First-principles data

[r2SCAN+U] strontium cobalt tungstate (#12): D_calc = 6.83 g/cm3, energy relative to competing phases = -37 meV per atom
[r2SCAN] K2Mg5Sn3 (#139): shear modulus = 11 GPa, modulus of elasticity = 29 GPa
[r2SCAN] Zr21S8 (#87): avg. imaginary dielectric constant from band-to-band transitions (800–2500 nm) = 41.4, average C_abs/V of a small sphere in water (λ = 700–1350 nm) = 5.2 μm² per μm³, average C_abs/V of a small sphere in water (λ = 400–700 nm) = 15.7 μm² per μm³
[r2SCAN, with independent particles] MnP-type ruthenium arsenide: imaginary refractive index k of the film at 193 nm = 2.73, 193 nm refractive index (RI) of the film = 2.09
[DD-r2SCANH with spin-orbit coupling] RbLi2BO3 (#62): calculated energy gap = 8.66 eV
[r2SCAN+rVV10] Ac3Zn2Si4 (#12): magnetization M = 0.00 μ_B/atom
[HSE06] tricalcium aluminate (#148): calculated energy gap = 4.90 eV
[r2SCAN] FeB-type hafnium monoboride (#62): magnetization M = 0.00 μ_B/atom
[r2SCAN] Ca2LaGa4 (#71): bulk modulus K = 51 GPa
[linear response in r2SCAN] Nb4InC2 (#63): electron-phonon coupling constant λ = 0.55
[the Bethe-Salpeter equation (on r2SCAN's bands)] cubic K2LiAlF6 (Fm-3m): Bethe-Salpeter binding energy Eb of the first singlet exciton = 1.747 eV, ΔEST = 302.1 meV, first bright exciton's oscillator strength in its most strongly absorbed polarisation = 18.7 per nm³, total oscillator strength density of the lowest-lying bright exciton = 18.66 per nm³, offset above S1 of the lowest singlet exciton that is not optically dark = 418 meV, energy separation from S1 to the first bright excitonic state = 418 meV
[r2SCAN] HgBeSe2 (#122): shear modulus = 29 GPa, modulus of elasticity = 76 GPa